[GAM] Ge3N4 in P31c, Li substituting for Ge (site 1 of 2), 1 in 12: total spin moment per cell = 3 μB, maximum site-projected spin moment = 0.552 μB
[WC] Hf4OsRuTi2 in P4/mmm (remark: doubtful: it includes the strain energy of another functional's geometry): mixing energy relative to Hf2TiRu and Hf2TiOs in the P4/mmm structure = -1.608 meV/atom
[DFT (PBEsol)] FeIrRhSc(110) surface in F-43m, thickness t = 6.5 Å: DOS near E_F (about ±0.2 eV) = 0.904 states/eV per atom, spin polarization P close to the Fermi level = -11.02 %, maximum site-projected spin moment = 3.080 μB
[HSE06 hybrid DFT] In2Te8Zn5 in I-4m2: computed band-gap energy = 1.49 eV
[DFT (PBEsol)] Co2PtTe4 in I41/amd, Se substituting for Te, 1 in 16: DOS near E_F (about ±0.4 eV) = 0.433 states/eV per atom
[r²SCAN+SOC] CuTeY2 in Cmcm: DOS near E_F (about ±0.2 eV) = 0.553 states/eV per atom
[PBEsol+DMFT] TaRuFeAl in F-43m: largest screened d-shell local moment in the paramagnetic phase = 0.033 μB, maximum equal-time d-shell moment = 1.642 μB
[r2SCAN meta-GGA] PbSnSSe in Cm, (010) surface, 6.3 Å film: ionization potential (IP) = 4.95 eV
[PET-MAD-S 1.6+D3(BJ) (machine-learned potential)] stannite Cu2HgSiTe4 in I-42m, substitutional Pb impurity at the Si site, sublattice concentration 1/4: ΔE_sub = 0.29 eV
[DFT (PBEsol)] GeLa2Pt2Si3 in Amm2: bulk elastic modulus = 123 GPa
[HSE06 hybrid DFT] FeMnSi2Y(100) surface in I-4m2, thickness t = 7.7 Å (remark: doubtful): E_vac − E_F = 4.11 eV
[DFT (PBEsol)] CdMgPd9Ta in I4/mmm: heat of formation = -0.45 eV per atom
[SevenNet-0 (machine-learned potential)] NiPd3Se8Sr4 in C2/m: shear sound speed (polycrystalline) = 1.583 km s⁻¹, elastic-constant Debye temperature T_D = 178.1 K
[HSE06+D3(BJ)] HfZrVS6 in R3, sheet, 2 layers (remark: doubtful): computed band-gap energy = 0.82 eV
[r2SCAN meta-GGA] AlBiSe in P2_1/m, 2D form, 2L: computed smallest direct gap = 1.421 eV
[DFT-LDA] β-TeI in C2/m, Sb substituting for Te (5-fold site), 1 in 12: total spin moment per cell = 1 μB, maximum site-projected spin moment = 0.464 μB